Simulation summary

At the r2SCAN+rVV10 level, 6-atom Sb cluster supported on α-cristobalite SiO₂(101) with a single-silanol density of 4.9 nm⁻² (energetically best arrangement flat on the substrate) (remark: the flat form isn't level) shows a shortest intracluster Sb–Sb distance of 2.67 Å, a d_min(H_surf) of 2.95 Å, a cluster net charge from Bader analysis of 0.15 e, a μ_spin(cluster), Hirshfeld of 0.0 μB and a cluster/support interaction energy with the isolated cluster kept at its adsorbed geometry (positive for attraction) of 0.82 eV. At the r2SCAN ΔSCF on r2SCAN+rVV10 geometries level, an O atom (in ClMoO2; bonded to Mo, and to In of the surface; one of 2 alike) of the adsorbed product of the step MoO2Cl2 → MoO2Cl* + Cl* on clean InP(110) (surface coverage 0.68 nm⁻²) (remark: not checked against measurements; the product may have lower forms; less sure, as electrons probably drifted into a level that the hole pulls down) shows a ΔBE(O 1s) vs. O bonded to Mo in MoO₂Cl₂(g) of -2.41 eV and a final-state contribution to the O 1s core-level shift relative to O bonded to Mo in gas-phase MoO₂Cl₂ of -2.49 eV. At the transition-state theory on optB88-vdW//r2SCAN+rVV10 (no better than guessing on published processes) level, the initial uptake of methoxo(methyl)bis(methylcyclopentadienyl)hafnium after the inhibitor trimethoxy(propyl)silane (100 Pa; a full layer wherever it stays) on clean Cu(111) vs. amorphous HfO₂ with 6.7 OH/nm² (under 10 Pa of precursor) (remark: r2SCAN+rVV10 missed its lab check on sticking probabilities; first steps on ideal surfaces, not a film's selectivity; one patch of a glass that a learned potential made; the limits are for a further step that takes 1 s or no time; this approach missed its lab check on selectivity) shows a lower limit of the common logarithm of the Cu(111)-to-HfO₂ uptake-rate ratio at 150 °C of 26.4 and an upper bound on log10 of the uptake-rate ratio, Cu(111) to HfO₂, at 150 °C of 34.6. At the r2SCAN level, N_O in a-InGaZnO₄ (cooling rate 270 K/ps) (EF = E_CBM, μ referenced to ½N₂ and ½O₂) (remark: a learned potential made the glass; not checked against measurements, and a related check on crystals missed) shows a formation energy spread (1σ) over sites at charge +1 of 0.45 eV and a formation energy spread (1σ) over sites at charge -1 of 0.34 eV. According to r2SCAN + SOC + Boltzmann transport with a constant mean free path, NiPdP (P6̄2m, hexagonal) (crystal structure from r2SCAN) (remark: not checked against measurements) has an orbital magnetoresistance with the field perpendicular to the current (three-axis average, field × mean free path = 100 T nm) of 1.9 %, an orbital magnetoresistance with the field perpendicular to the current (three-axis average, field × mean free path = 1000 T nm) of 50 %, a longitudinal orbital magnetoresistance Δρ/ρ at Bℓ = 100 T nm, averaged over three axes of 0.99 % and a longitudinal orbital magnetoresistance Δρ/ρ at Bℓ = 1000 T nm, averaged over three axes of 20 %. According to optB88-vdW//r2SCAN+rVV10, the reaction O-H* + WCl5 → O-WCl4* + HCl at a full inhibitor layer of aniline (bound by aniline + OH* → C6H6N* + H2O; 4.5 per nm²), less one molecule per cell, on amorphous Al₂O₃ with 7.2 OH/nm² (in-plane cell area 1.11 nm²) (remark: not checked against measurements; a surface atom is drawn up, over an unknown barrier; one patch of a glass that a learned potential made; the slab has a lower form) has an adsorbed-product state energy with respect to the isolated reactants of 0.02 eV and a ΔE, separated reactants → separated products of 0.42 eV. According to r2SCAN, the (121) twin boundary in monoclinic HfO2 has a largest interstitial void radius, measured to the nearest nucleus of 2.24 Å. According to r2SCAN+rVV10//rev-vdW-DF2, the reaction C2H6* → 2 CH3* on Si-terminated C54-TiSi2(111) (remark: the same calculation in rev-vdW-DF2 missed its lab check) has a reaction barrier measured from the adsorbed reactant of 2.50 eV and an energy of the activated complex relative to the reactant in the gas phase of 2.28 eV. According to r2SCAN+rVV10//rev-vdW-DF2, Rh(CH₂CHCH)(a) → Rh(a) + CH₂CHCH(a) on the (111) face of rhodium (remark: the same calculation in rev-vdW-DF2 missed its lab check; the slab's lower magnetic state isn't used) has a reaction barrier measured from the adsorbed reactant of 0.61 eV. According to HISS, N on O's site in amorphous Ga-Zn oxide (Ga:Zn = 5:1) (at an O site originally bonded to Ga at 1.84 Å, Ga at 1.86 Å, Zn at 2.03 Å) (remark: a learned potential made the glass; not checked against measurements, and a related check on crystals missed; a single hole may be bound too weakly; one site in one model) has a (+1/0) donor level below the conduction band of 2.42 eV, a (0/−1) acceptor level below the conduction band of 2.03 eV, a (+1/0) donor level above the valence band of 2.21 eV and a (0/−1) acceptor level above the valence band of 2.60 eV. At the ωB97M-V//ωB97X-D3(BJ) level, gaseous PtBr (name: platinum monobromide) (remark: not checked against measurements) shows an adiabatic ionization energy (AIE) of 9.34 eV. According to r2SCAN, a Zn atom (bonded to 3 O; to 4 O without the defect; 1.55 Å from the defect) at an O vacancy (charge 0; the missing O was bonded to 1 Ga and 3 Zn; nearest metals Zn at 1.5 Å, Zn at 1.6 Å, Zn at 1.9 Å, Ga at 2.6 Å and Zn at 3.1 Å) in amorphous In-Ga-Zn-O (In:Ga:Zn = 1:3:6) (remark: not checked against measurements; a learned potential made the glass; includes a lasting rearrangement of the glass; with the core hole its sign may differ) has an initial-state contribution to the Zn 1s binding energy shift from the average over Zn atoms in the defect-free film of 0.81 eV and an initial-state ΔBE(Zn 1s) vs. the same atom without the defect of 0.65 eV. According to rev-vdW-DF2//r2SCAN+rVV10, clean p(2×2) Ge(100) with tilted (buckled) surface dimers and adsorbed NbCl₅ (0.78 intact molecules per nm²) (remark: the same calculation in r2SCAN+rVV10 missed its lab check; partly dissociated, with a bond stretched by over 18%) has an Ead (negative values indicate attraction to the surface) of -1.60 eV. According to LDA, wurtzite Al₀.₆₇Sc₀.₃₃N doped with 8.33% B on the cation sites ((0001) epitaxial film, biaxial strain of 0%, alloy modelled by one Al₂₈Sc₁₆B₄N₄₈ SQS, spatially uniform P reversal passing through hexagonal BN-like layers) has a ferroelectric polarization Ps along c, half of the total reversal 2P_s of 95.4 μC/cm². According to rev-vdW-DF2, the formation of surface-bound cyclopentadiene and H* from cyclo[CH₂CH₂CHCHCH]* on IrAl(110) terminated by both aluminum and iridium (remark: this method missed its lab check) has a reaction barrier measured from the adsorbed reactant of 0.70 eV. At the r2SCAN+rVV10 level, a Pca2_1 ZrO₂ (100) slab in vacuum (6 cation layers) (polarization along c, NH substituted for O on both surfaces, 2 per surface per 26 Å² cell) (remark: not checked against measurements) shows a mean cation–N bond length for 4-coordinate N at the surface of 2.18 Å, an average Bader charge on surface N atoms bonded to 4 cations of -1.67 e, a ⟨dM–NH₂⟩ for surface μ_2-NH₂ of 2.34 Å, an average q_Bader of surface NH₂ bound to 2 cations of -0.68 e, a mean cation–O bond length for 2-coordinate O at the surface of 2.03 Å and an average Bader charge on surface O atoms bonded to 2 cations of -1.29 e. According to r2SCAN+rVV10, bis(tert-butylimido)bis(dimethylamido)molybdenum adsorbed on a full inhibitor layer of (dimethylamino)trimethylsilane (bound by SiMe3(NMe2) → SiC5H14N* + ½ H2; 2.0 per nm²) on bare W(110) (1.48 nm² cell) has a closest-contact distance r_min from adsorbate H to inhibitor H of 2.14 Å, a vertical distance of the precursor's Mo above the undisturbed layer's highest heavy atom of 3.2 Å and a net Bader charge of the adsorbed molecule of 0.00 e. According to rev-vdW-DF2, CCN adsorbed on CoAl(110) exposing both Al and Co atoms (remark: this method missed its lab check) has a formation energy relative to CH₄(g), NH₃(g) and H₂(g) of 3.86 eV. At the LAK level, LiAg₂Al (Fm3̄m, cubic) (remark: not checked against measurements) shows a Sharvin conductance per unit area through the (001) plane of 0.856 ×10¹⁵ S/m², a Sharvin conductance per unit area through the (110) plane of 0.844 ×10¹⁵ S/m², a Sharvin conductance per unit area through the (111) plane of 0.873 ×10¹⁵ S/m² and an average Sharvin conductance per unit area over all plane orientations of 0.858 ×10¹⁵ S/m². According to r2SCAN + SOC, Rb₂Hg₇ (P3̄m1, trigonal) (crystal structure from r2SCAN) has a Sharvin conductance per unit area through the (0001) plane of 0.258 ×10¹⁵ S/m², a Sharvin conductance per unit area through the (101̄0) plane of 0.260 ×10¹⁵ S/m², a Sharvin conductance per unit area through the (112̄0) plane of 0.265 ×10¹⁵ S/m² and a Sharvin conductance per unit area through the (101̄1) plane of 0.274 ×10¹⁵ S/m². At the ωB97X-D3(BJ) level, gaseous CF3CH2OCF2CHF2⁺ (doublet, cation of: 1,1,2,2-tetrafluoroethyl 2,2,2-trifluoroethyl ether) shows a Hirshfeld group charge of CH of 0.34 e, a minimum Hirshfeld atomic spin population ρs(F) of 0.00, a maximum Hirshfeld atomic spin population for F of 0.10, a lowest Hirshfeld spin population on one C atom that bears no H of 0.00, a highest Hirshfeld spin population on one C atom that bears no H of 0.18 and a Hirshfeld spin population of the CH₂ fragment of 0.01. At the scalar-relativistic CCSD(T) level, a pair of neutral Li and Cs atoms in vacuum (lowest-lying state found, unrestricted orbitals) (remark: less sure, as one determinant describes the pair poorly; unlike r2SCAN's) shows a net number of unpaired electrons at 2 Å of 0.00. According to r2SCAN, interstitial H near the interfaces of the HfO₂/SiO₂/Si(110) structure (2.7 Å into the amorphous SiO2 from interface 4, the lower (110) face of Si against SiO2, bonded to 1 O at charge +1, bonded to 1 H at charge -1) (remark: one site in one model; shallow levels aren't counted; the defect moves or rebonds away from this site; its depth differs with its charge) has a q(EF = E_VBM), Si of 1 e and a stable charge state at the Si CBM of -1 e. According to binary-encounter-Bethe (BEB) theory on Hartree-Fock orbitals with an ωB97M-V threshold, gaseous POI2 (name: diiodooxophosphorus) (remark: not checked against measurements) has a total electron ionization (EI) cross-section maximum of 13.6 Å² and an electron energy at the ionization cross section maximum of 63 eV.